DFT results

At the LAK + Boltzmann transport with a constant relaxation time level, hexagonal Zr2Ni12P7 (space group P-6) (r2SCAN structure) (remark: the same calculation in r2SCAN missed its lab check on Hall coefficients for a constant mean free path; the mean Hall coefficient's sign depends on the scattering that is assumed; so anisotropic that a polycrystal's value can lie far from the mean) shows an ordinary low-field Hall coefficient RH for B ∥ a at 295 K (negative for electrons) of 5.19 ×10⁻¹⁰ m³/C, an ordinary weak-field Hall coefficient at 295 K with the field along the c axis (negative for electron-like carriers) of -4.91 ×10⁻¹⁰ m³/C and an orientation-averaged normal Hall coefficient at 295 K (low field, negative for n-type conduction) of 1.82 ×10⁻¹⁰ m³/C.
At the RPBE//rev-vdW-DF2 level, the reaction 1/2 [Sc(N(CH3)2)3]2(g) + 3 AlH3(N(CH3)3)(g) → Al3Sc(s) + 3 N(CH3)3(g) + 3 HCN(g) + 6 H2(g) + 3 CH4(g) (remark: this method missed its lab check, putting depositions too far uphill) shows a reaction energy (electronic) of 2.01 eV, a Gibbs free energy change at 200 °C for gaseous reactants and products each at 1 bar of -6.12 eV, a Gibbs free energy change at 300 °C for gaseous reactants and products each at 1 bar of -7.61 eV and a Gibbs free energy change at 400 °C for gaseous reactants and products each at 1 bar of -9.12 eV.
According to PBEsol ΔSCF on r2SCAN+rVV10 geometries, a C atom (bonded to H, 2 C and Hf, and to Ru of the surface) of intact adsorbed HfCp2Cl2 on adsorbate-free Ru(0001) (coverage 0.99 per nm²) (remark: not checked against measurements; at best metastable, as a reacted form is lower) has a core-level C 1s binding-energy shift (relative to C bonded to H, 2 C and Hf in gaseous HfCp2Cl2, after adding the adsorbate-free surface's work function) of -0.75 eV.
At the PBE0-D3(BJ)//ωB97X-D3(BJ) level, the gas-phase dissociative ionization e⁻ + CH2NH2 → CH2=NH + H⁺ + 2 e⁻ (parent molecule: aminomethyl radical) (remark: not checked against measurements) shows a 0 K thermochemical threshold energy of 15.38 eV.
At the r2SCAN+rVV10 level, Hf0.5Zr0.5O2:Zn (Pca2₁, 3.12% cation-site substitution, 1.56% of O sites vacant for charge balance) ((111) film at -2% biaxial strain, one quasi-random Zr16Hf15ZnO63 cell) shows an average transverse effective charge Z*T of Zn of 2.41 e, an average transverse effective charge Z*T of Hf of 5.22 e, an average transverse effective charge Z*T of Zr of 5.31 e and an average transverse effective charge Z*T of O of -2.63 e.
According to DLPNO-CCSD(T)/CBS//B3LYP-D4 plus ωB97M-V/SMD solvation, B–F bond rupture in [B(OH)F2-F]⁻ on reaction with OH⁻ under aqueous conditions (3 further explicit waters, etchant at 1 mol/L, dissociative path) (remark: this method missed its lab check; continuum solvation is poor at so high a charge) has a ΔG‡ at 25 °C (maximum rise in G from the reactants or any prior minimum) of 91.3 kJ/mol and a common logarithm of the transition-state theory (TST) rate per bond per second in 1 molar etchant at 25 °C of -3.2.
According to r2SCAN+rVV10, a top Si atom (originally bonded to 3 O and 1 F) carrying 1 Me2amd (the surface has 1 F fewer; Me2amd = N,N'-dimethylacetamidinate) on amorphous SiO2 with 4.1 F per nm² (1.45 nm² cell) (remark: a state may be metastable; one patch of a glass that a learned potential made) has a Bader charge of the Si atom of 3.32 e, a Σq_Bader over the ligands of -0.73 e, an outward atomic displacement of Si of 0.03 angstrom, a shortest Si–surface bond length of 1.64 angstrom and a remaining surface coordination of the Si atom, ligands excluded of 3.
At the r2SCAN+rVV10 level, 3-hexyne adsorbed on bare W(110) (1.13 nm² cell) shows an adsorption-induced change in cell dipole moment, positive with the positive end outward of 0.56 e Å, a ΔΦ_ads of -0.91 eV, a vibrational zero-point term in the adsorption energy of -0.02 eV and a harmonic entropy change of adsorption, ΔS_ads(250 °C, 1 bar) of -208 J/(mol K).